HSE06 on r2SCAN geometries predicts that a Zn atom (bonded to 4 O at 1.94 to 2.00 Å) in amorphous InGaZnO4 (cooled at 270 K/ps) (defect-free, quenched sample 4) (remark: such values missed their lab check; a learned potential made the glass) has a quadrupole coupling C_Q of ⁶⁷Zn of -12.6 MHz.